Simulation summary

Na2H2S [C2/c]; mTASK; average electron effective mass 0.53 m_e
RbMgInCl6 [P312]; r2SCAN+rVV10; average electron effective mass 0.77 m_e
ordered Sn0.25Si0.75O2 [P-4]; HSE06 hybrid DFT; average electron effective mass 0.73 m_e
GaB3N2P2 [Imm2]; GFN1-xTB (tight binding); average electron effective mass 1.59 m_e
Ba3SiSe3SO [Cm]; DFT-LDA (remark: doubtful); average electron effective mass 0.85 m_e
BeZnTe2 [Pmn21]; DFT (PBEsol); average electron effective mass 0.37 m_e
CsBe4As3 [P4/mmm]; DFT (PBEsol); average electron effective mass 0.35 m_e
ordered In0.5Sc0.5BN2 [I-42m]; r2SCAN meta-GGA; average electron effective mass 0.61 m_e
ordered GaP0.2As0.8 [I-4]; DFT (PBEsol); average electron effective mass 0.04 m_e
MgZn2Se3 [Cm]; r2SCAN+D3(BJ); average electron effective mass 0.16 m_e
ordered Na1.5Li1.5H2At [C222]; AM05 (remark: doubtful); average electron effective mass 0.39 m_e
CsLiCdSe2 [I-4m2]; LAK; average electron effective mass 0.24 m_e
VInBiF6 [P3]; DFT (PBEsol) (remark: doubtful: the gap is so narrow that the bands may be inverted); average electron effective mass 0.96 m_e
HgMg2S2Se [R3m]; HISS+SOC; average electron effective mass 0.18 m_e
Al2C3N6 [R-3c]; DFT (PBEsol); average electron effective mass 0.98 m_e
Ca3SbIBr2 [P4/mmm]; DFT-LDA; average electron effective mass 0.33 m_e